A (10-10) thin film of Ag2CaIn (thickness t ≈ 8 Å (ordered-cell indices), Cd substitution at the outermost Ag sites) was studied in r²SCAN, where its vacuum work function equals 3.33 eV.

The (311) surface plane of CaTl3 (Pm-3m, No. 221) (8.6 Å thick film) was studied in r²SCAN, where its vacuum work function equals 3.25 eV.

Within HSE, a (101) thin film of NiTi2 (roughly 14 Å in thickness, a {310} face of the cubic parent, outermost titanium substituted with zirconium) is found to have a vacuum work function of 3.09 eV.

The (100) surface plane of Al8Mo2W (C2/m, No. 12) (4.5 Å thick film) was studied in r²SCAN, where its vacuum work function equals 4.06 eV.

The (110) surface plane of HfMoNiTi (P4mm, No. 99) (4.5 Å thick film) was studied in optPBE-vdW, where its vacuum work function equals 4.33 eV.

Within GGA-PBEsol, Va_{Cl}× in a sheet of ZrCl (zirconium(I) chloride) (36 atoms per supercell) (remark: doubtful) is found to have a vacuum work function of 4.42 eV.

Within AM05, a (100) film of Ti6RuFe (about 11 Å thick ({110} on the underlying tetragonal axes)) is found to have a vacuum work function of 3.56 eV.

The (11-20) surface plane of As2Cu2LaSr (P-3m1, No. 164) (6.2 Å thick film) was studied in SG4, where its vacuum work function equals 3.05 eV.

Within r²SCAN+SOC, the (001) surface plane of Cu4InPd7 (P-1, No. 2) (19.8 Å thick film) is found to have a vacuum work function of 4.89 eV.

The (10-10) surface plane of Al3AuSc2 (P6_3/mmc, No. 194) (13.9 Å thick film) was studied in GGA-PBEsol, where its vacuum work function equals 3.66 eV.

The (001) surface plane of Mo2Nb6Ta (C2/m, No. 12) (9.2 Å thick film) was studied in r²SCAN+SOC, where its vacuum work function equals 3.67 eV.

The (100) surface plane of NbPd8 (I4/mmm, No. 139) (4.1 Å thick film) was studied in r²SCAN+D3(BJ)-ATM, where its vacuum work function equals 4.63 eV.